Simulation summary

gas-phase reaction Mo(CO)5 + Si(OH)2(OSiH3)2 → MoH(OSi(OH)(OSiH3)2)(CO)5, second reactant: a molecular model of a geminal silanol; surface modeled: silica
functional: transition-state theory with Eckart tunneling on PBE0-D3(BJ)//ωB97X-D3(BJ)
remark: not checked against measurements
log10 of the high-pressure-limit rate constant (cm³ molecule⁻¹ s⁻¹) at 100 °C: -25.9
log10 of the high-pressure-limit rate constant (cm³ molecule⁻¹ s⁻¹) at 200 °C: -23.9
log10 of the high-pressure-limit rate constant (cm³ molecule⁻¹ s⁻¹) at 300 °C: -22.6
log10 of the high-pressure-limit rate constant (cm³ molecule⁻¹ s⁻¹) at 400 °C: -21.6

2×1-reconstructed Si(100) with both atoms of each dimer terminated by one H apiece, reaction Si-H* + HfCp(OMe)3 → Si-OMe* + HfH(C5H5)(OMe)2 (HfCp(OMe)3 = (cyclopentadienyl)trimethoxohafnium), 1.18 nm² cell, gas at 10 Pa
functional: transition-state theory on r2SCAN+rVV10
remark: this method missed its lab check on sticking probabilities; the saddle covers only part of the step
Arrhenius activation energy referenced to the adsorbed state at 250 °C: 0.68 eV
log10(A / s⁻¹) for the reaction from the adsorbed state at 250 °C: 11.4
log k (base 10, k in s⁻¹) for the surface reaction from the adsorbed state at 250 °C: 4.8
log10 of the rate constant of the reverse reaction in s⁻¹ at 250 °C: 9.9
log10 of the reaction probability per impingement at T = 250 °C: -10.2